Computed values

clean (111) surface of copper, reaction Al(iBu)3 → Al(iBu)2* + iBu* (Al(iBu)3 = triisobutylaluminium), 1.48 nm² periodic slab model by r2SCAN+rVV10 (remark: this method missed its lab check on barriers) → activation energy from the adsorbed state 0.18 eV, transition-state energy relative to the separated reactants -1.66 eV
clean (110) surface of tungsten, reaction C8H20NSi* + H2O → SiMe2(nBu)(NMe2) + OH* at a full inhibitor layer of butyl(dimethylamino)dimethylsilane (bound by SiMe2(nBu)(NMe2) → SiC8H20N* + ½ H2; 2.0 per nm²), 1.48 nm² periodic slab model by r2SCAN+rVV10 (remark: this method missed its lab check on layers' densities and losses; a higher saddle may lie on the way) → activation energy from the adsorbed state 0.73 eV, transition-state energy relative to the separated reactants 0.48 eV
OH-terminated amorphous HfO₂ (6.7 OH nm⁻²), reaction OH* + BuSH → SBu* + H2O (BuSH = butanethiol), 1.19 nm² periodic slab model by optB88-vdW//r2SCAN+rVV10 (remark: r2SCAN+rVV10 missed its lab check on barriers; one patch of a glass that a learned potential made) → activation energy from the adsorbed state 0.65 eV, transition-state energy relative to the separated reactants -0.52 eV
clean (0001) surface of ruthenium, reaction MoO2(acac)2 → C10H13MoO6* + H* (by C-H scission; MoO2(acac)2 = bis(acetylacetonato)dioxomolybdenum), 1.57 nm² periodic slab model by optB88-vdW//r2SCAN+rVV10 (remark: r2SCAN+rVV10 missed its lab check on barriers; a bond of the adsorbed molecule is much longer than in the gas; a structure isn't fully relaxed) → activation energy from the adsorbed state 0.23 eV
amorphous WO3 with 4.1 OH per nm² (a model of tungsten's native oxide), carrying the product of O-H* + Mo(NtBu)2(NMe2)2 → O-Mo(NtBu)2(NMe2)* + HNMe2, reaction Mo(NtBu)2(NMe2)* + H2 → MoH(NtBu)2* + HNMe2, 1.46 nm² periodic slab model by r2SCAN+rVV10 (remark: not checked against measurements; one patch of a glass that a learned potential made; the precursor's own reaction is doubtful) → activation energy from the adsorbed state 1.37 eV, transition-state energy relative to the separated reactants 1.26 eV, reaction energy to the adsorbed products, relative to the separated reactants -0.19 eV, E(separated products) − E(separated reactants) 0.59 eV, energy required to desorb the gaseous product 0.78 eV
distorted bare cubic TaN(100) surface, reaction BuSH → SBu* + H* (by S-H scission, with the H going to the surface's N; BuSH = butanethiol), 1.54 nm² periodic slab model by rev-vdW-DF2//r2SCAN+rVV10 (remark: r2SCAN+rVV10 missed its lab check on barriers; a structure isn't fully relaxed; its electronic state is in doubt; the ideal slab's distortion is peculiar to this cell) → activation energy from the adsorbed state 0.38 eV, transition-state energy relative to the separated reactants -0.84 eV
a-Si₃N₄ with 4.3 NH₂/nm² and 4.3 NH/nm², reaction N-H* + Si(NCO)4 → N-Si(NCO)3* + HNCO, 1.16 nm² periodic slab model by optB88-vdW//r2SCAN+rVV10 (remark: r2SCAN+rVV10 missed its lab check on barriers; its edge-sharing tetrahedra may be unusually reactive; one patch of a glass that a learned potential made; the slab has a lower form) → activation energy from the adsorbed state 0.41 eV, transition-state energy relative to the separated reactants -0.66 eV
ZnO(0001) (wurtzite, hydroxylated, bridging OH 5.6/nm²), reaction C6H6N* + H* → aniline at a full inhibitor layer of aniline (bound by aniline + OH* → C6H6N* + H2O; 4.9 per nm²), 1.44 nm² periodic slab model by optB88-vdW//r2SCAN+rVV10 (remark: r2SCAN+rVV10 missed its lab check on layers' densities and losses; the initial surface has a lower form; the polar slab has an unscreened field) → energy barrier 1.66 eV, ΔE_rxn (adsorbed products) 0.88 eV, reaction energy ΔE, products fully separated 1.80 eV